formula; symmetry; system; theory; valence band maximum below the vacuum level [eV]
(001) SrRuO3 surface; P2_1/m; O termination above RuO, from the bulk band edges; HSE06; 5.77
(10-1) CrO2F2 surface; P2_1/c; O termination above F, from the bulk band edges; HSE06; 10.09